| formula | case | functional | remark | result |
|---|---|---|---|---|
| low-density amorphous structure of InGaZnO4 at 5.53 grams per cubic centimetre | Ga atom (bonded to 4 O; 2.50 Å from the defect) at an O vacancy (charge 0; the missing O was bonded to 1 In and 2 Ga; nearest metals Ga at 1.5 Å, In at 1.7 Å, Ga at 2.5 Å, Zn at 3.3 Å and In at 3.4 Å) | r2SCAN meta-GGA | such values missed their lab check; a learned potential made the glass | quadrupole interaction constant C_Q of the ⁷¹Ga nucleus -22.5 MHz; asymmetry parameter of the nuclear quadrupole interaction 0.73 |
| single-silanol-terminated (101) surface of α-cristobalite SiO2 with a hydroxyl density of 4.9 nm⁻² | etch step (*O)SnF3 + HF(g) + H2O(g) → *OH + H2O(g) + SnF4(g) (HF breaking the last Sn-O back bond, with H2O as the proton's relay; once the site has reacted with 2 HF; Sn in place of the reacting Si atom; the site also has a dative bond to *OH), computational cell spanning 1.63 nm² in the surface plane | RPBE//r²SCAN+rVV10 | r2SCAN+rVV10 missed its lab check on barriers; a barrierless path may exist; a better way to the gas may need less; a higher saddle may lie on the way; a lower adsorbed state, with the proton already passed, may exist; a proton is already shared or passed in the adsorbed state; other bonds change too; the saddle covers only a later part of the step | overall energy barrier (largest increase from any state to a subsequent one, including desorption) 1.61 eV |
| α-Al2O3(0001)-supported Pt_4 cluster (bare support) | no reaction with the surface | DFT (PBEsol) | the same calculation in r2SCAN+rVV10 missed its lab check; the flat form isn't level | energy of the heaped or upright form less the flat-lying form 0.60 eV |
| bixbyite dysprosium oxide | Hf_Dy center, Wyckoff 8a site, 6-fold coordinated by O, mean neighbour distance 2.28 Å | r2SCAN meta-GGA | - | dNN(Hf–O) at q = -1 2.11 Å; Δr(Hf) from the lattice site, q = -1 0.30 Å |
| H/Si(001)-(2×1), H-covered everywhere but the reaction site | reaction GeH4(g) → GeH3* + H* (dissociative adsorption) at the two atoms of one dimer (bare Ge and bare Ge), cell cross-section 2.36 nm² parallel to the surface | transition-state theory on r²SCAN+rVV10 | this method missed its lab check on barriers | common logarithm of the barrier-crossing frequency per free site, in s⁻¹, from the gas at 1 Torr and 400 °C 1.1; common logarithm of the barrier-crossing frequency per free site, in s⁻¹, from the gas at 1 Torr and 600 °C 1.6; common logarithm of the barrier-crossing frequency per free site, in s⁻¹, from the gas at 1 Torr and 800 °C 2.0; common logarithm of the barrier-crossing frequency per free site, in s⁻¹, from the gas at 1 Torr and 1000 °C 2.3; log₁₀ of the first-order rate constant for reaction from the adsorbed state, in s⁻¹, at 400 °C 8.3; log₁₀ of the first-order rate constant for reaction from the adsorbed state, in s⁻¹, at 600 °C 9.2 |
| fluorinated (-111) facet of m-HfO2 carrying 18.3 F per square nanometre | ligand transfer F* + Ga(CH3)3 → CH3* + GaF(CH3)2, which hands CH3 to a top Hf atom (originally bonded to 5 F and 3 O), simulation cell with a 1.31 nm² cross-section parallel to the surface | ωB97M-V//r²SCAN+rVV10 | not checked against measurements; the starting site has a lower form; the surface is metastable, as it has a lower form | ΔE_ads before reaction (negative if bound) -0.60 eV; ΔE_rxn (separated reactants → separated products) 0.97 eV; reaction energy to the adsorbed products, referenced to the separated reactants, excluding desorption 0.03 eV; ΔE_des of the gaseous product 0.94 eV |
| isolated system of one neutral helium atom and one neutral selenium atom | energies in the center-of-mass system, collision at zero impact parameter, lowest state found | scalar-relativistic LDA | not checked against measurements | closest-approach distance at 1000 eV 0.2336 Å; closest-approach distance at 3000 eV 0.1336 Å |
| hydrogenated amorphous silicon, with 10% H (modelled as H12Si108) | reaction Si-Si + NH3 → Si-NH2 + H-Si of one molecule with one Si-Si bond, at one 2.33 Å bond picked as typical, with the attacked Si bonded to 4 Si, and the leaving Si to 4 Si at angles of 98°, 99° and 102° to the bond | r²SCAN+rVV10 | a learned potential made the glass; some cells of the glass have a lower form | ZPE(pre-reaction complex) − ZPE(free molecule) − ZPE(empty glass) 0.07 eV |
| gaseous BF3(thf) | name: trifluoro(tetrahydrofuran)boron | ωB97X-D3(BJ) | - | ZPE 3.629 eV |
| isolated Cu adatom on the bare TiC(100) surface | - | r²SCAN+rVV10 | - | closest C separation at the energetically most favourable adsorption site 1.82 Å; height above the topmost atom of the clean surface at the most stable adsorption site 1.84 Å; Bader charge in the ground-state adsorption site 0.18 e; magnitude of the adatom's Hirshfeld magnetic moment (spin only) at the lowest-energy site 0.00 Bohr magnetons |
| aqueous equilibrium [NbF6]⁻ + F⁻ ⇌ [NbF7]²⁻ | - | ωB97M-V/C-PCM//B3LYP-D4 with no outer waters | the same calculation in ωB97M-V/SMD missed its lab check | base-10 logarithm of the binding constant K at 25 °C 6.7 |
| WO2(C2H5)Cl* dissociation to WO2(C2H4)Cl* + H* at the (110) surface of tungsten | - | rev-vdW-DF2 | this method puts whole depositions too far uphill | ΔE_rxn (species adsorbed separately) -0.84 eV |